Calculated properties

CdGeO3 in I-4 was studied in r2SCAN meta-GGA, where its crystal density equals 4.04 g cm⁻³, its energy relative to the most stable decomposition products equals 95 meV/atom and its crystal binding energy relative to isolated atoms equals 4.25 eV per atom. As measured, CdGeO3 (diopside type, C2/c) has a density of 5.7 g/cm³ (direct density measurement).
RbLaOs2O7 in P4/mmm was studied in r2SCAN meta-GGA, where its crystal density equals 7.39 g cm⁻³ and its crystal binding energy relative to isolated atoms equals 5.54 eV per atom.
Within r2SCAN+rVV10, Na3Al7P8 in P-3m1 is found to have a crystal density of 2.41 g cm⁻³ and a crystal binding energy relative to isolated atoms of 3.75 eV per atom.
Within r2SCAN+rVV10, Ca2AuAs in R-3m is found to have a crystal density of 5.43 g cm⁻³, an energy relative to the most stable decomposition products of 122 meV/atom, a crystal binding energy relative to isolated atoms of 3.84 eV per atom and a N(E_F) of 0.02 per eV per atom.
LaCoIn5 in P4/mmm was studied in r2SCAN meta-GGA, where its crystal density equals 7.81 g cm⁻³, its energy relative to the most stable decomposition products equals 15 meV/atom, its crystal binding energy relative to isolated atoms equals 3.28 eV per atom and its N(E_F) equals 0.35 per eV per atom.
Within r2SCAN+rVV10, Be11C4N2 in R-3m is found to have a crystal density of 2.41 g cm⁻³, an energy relative to the most stable decomposition products of 60 meV/atom and a crystal binding energy relative to isolated atoms of 5.41 eV per atom.
K3MoCl6 in P21/c was studied in DFT (PBE), where its crystal density equals 2.35 g cm⁻³, its energy relative to the most stable decomposition products equals 19 meV/atom and its crystal binding energy relative to isolated atoms equals 3.34 eV per atom.
FeHfCl6 in R-3 was studied in r2SCAN+rVV10, where its crystal density equals 4.06 g cm⁻³ and its crystal binding energy relative to isolated atoms equals 4.20 eV per atom.
C7N2S2F5 in C2/c was studied in r2SCAN+D4, where its crystal density equals 2.12 g cm⁻³ and its energy relative to the most stable decomposition products equals 349 meV/atom.
LuVO3 in Fddd was studied in r2SCAN+U, where its crystal density equals 7.25 g cm⁻³ and its energy relative to the most stable decomposition products equals 96 meV/atom.
Within r2SCAN meta-GGA, Cs2La9S9 in I4/mmm is found to have a crystal density of 4.81 g cm⁻³, an energy relative to the most stable decomposition products of 61 meV/atom, a crystal binding energy relative to isolated atoms of 5.30 eV per atom and a N(E_F) of 0.62 per eV per atom.
Within r2SCAN+rVV10, Ca2Cu3O4Br2 in I4/mmm is found to have a crystal density of 4.53 g cm⁻³ and a crystal binding energy relative to isolated atoms of 4.49 eV per atom.